With GGA-PBEsol, we obtain for orthorhombic sodium hydrosulfide [Pmc2₁, #26] an absorption edge at α = 10 μm⁻¹ of 5.036 eV, a reflectance at 589 nm of 8.119 %, an index of refraction n for 589 nm light of 1.797, an extinction coefficient at 589 nm of 0.000, an index of refraction n for 193 nm light of 2.262 and an extinction coefficient at 193 nm of 0.901.

With HSE06+D3(BJ), we obtain for monoclinic Hf₂Te₃SCl₄ [Cm, #8] an absorption edge at α = 10 μm⁻¹ of 1.827 eV, a reflectance at 589 nm of 24.79 %, an index of refraction n for 589 nm light of 2.825, an extinction coefficient at 589 nm of 0.629, an index of refraction n for 193 nm light of 1.818 and an extinction coefficient at 193 nm of 1.070.

With M06-HF, we obtain for chalcopyrite copper gallium telluride an absorption edge at α = 10 μm⁻¹ of 6.705 eV, a reflectance at 589 nm of 15.41 %, an index of refraction n for 589 nm light of 2.293, an extinction coefficient at 589 nm of 0.000, an index of refraction n for 193 nm light of 3.042 and an extinction coefficient at 193 nm of 0.001. Measurements on it find a refractive index of 2.83 (at 2480 nm).

With SCAN0, we obtain for RaAlSiH [P3m1] an absorption edge at α = 10 μm⁻¹ of 2.416 eV, a reflectance at 589 nm of 32.96 %, an index of refraction n for 589 nm light of 3.696, an extinction coefficient at 589 nm of 0.002, an index of refraction n for 193 nm light of 1.340 and an extinction coefficient at 193 nm of 2.199.

Calculations on monoclinic zirconium molybdate [C2/m, #12] with rSCAN yield an absorption edge at α = 10 μm⁻¹ of 3.635 eV, a reflectance at 589 nm of 14.62 %, an index of refraction n for 589 nm light of 2.238, an extinction coefficient at 589 nm of 0.000, an index of refraction n for 193 nm light of 2.178 and an extinction coefficient at 193 nm of 0.928.

With r²SCANh, we obtain for rhombohedral Tl₂InWO₃F₃ [R3, #146] an absorption edge at α = 10 μm⁻¹ of 3.663 eV, a reflectance at 589 nm of 13.53 %, an index of refraction n for 589 nm light of 2.163, an extinction coefficient at 589 nm of 0.000, an index of refraction n for 193 nm light of 1.910 and an extinction coefficient at 193 nm of 1.106.

With M06-HF, we obtain for rhombohedral Ag₃TeS₃F [R3m, #160] an absorption edge at α = 10 μm⁻¹ of 8.093 eV, a reflectance at 589 nm of 9.476 %, an index of refraction n for 589 nm light of 1.889, an extinction coefficient at 589 nm of 0.000, an index of refraction n for 193 nm light of 2.173 and an extinction coefficient at 193 nm of 0.000.

With GGA-PBEsol, we obtain for monoclinic Li₅AgO₄ [C2/m, #12] an absorption edge at α = 10 μm⁻¹ of 2.089 eV, a reflectance at 589 nm of 28.38 %, an index of refraction n for 589 nm light of 3.187, an extinction coefficient at 589 nm of 0.517, an index of refraction n for 193 nm light of 1.425 and an extinction coefficient at 193 nm of 0.712.

Calculations on monoclinic ordered SnSe₀.₅S₀.₅ [Pm, #6] with mBEEF yield an absorption edge at α = 10 μm⁻¹ of 1.290 eV, a reflectance at 589 nm of 54.14 %, an index of refraction n for 589 nm light of 4.817, an extinction coefficient at 589 nm of 2.860, an index of refraction n for 193 nm light of 1.024 and an extinction coefficient at 193 nm of 1.923.

Calculations on rhombohedral WTe₃O₁₂ [R3̄, #148] with HSE yield an absorption edge at α = 10 μm⁻¹ of 4.090 eV, a reflectance at 589 nm of 14.27 %, an index of refraction n for 589 nm light of 2.214, an extinction coefficient at 589 nm of 0.000, an index of refraction n for 193 nm light of 1.766 and an extinction coefficient at 193 nm of 1.155.

Calculations on SrCa3Zr4O12 [Pm] with rSCAN yield an absorption edge at α = 10 μm⁻¹ of 4.878 eV, a reflectance at 589 nm of 12.85 %, an index of refraction n for 589 nm light of 2.118, an extinction coefficient at 589 nm of 0.000, an index of refraction n for 193 nm light of 2.483 and an extinction coefficient at 193 nm of 1.180.

With GGA-PBEsol, we obtain for monoclinic Cu₂ZnGa₂S₅ [Cm, #8] an absorption edge at α = 10 μm⁻¹ of 2.270 eV, a reflectance at 589 nm of 27.27 %, an index of refraction n for 589 nm light of 3.131, an extinction coefficient at 589 nm of 0.394, an index of refraction n for 193 nm light of 2.491 and an extinction coefficient at 193 nm of 2.176.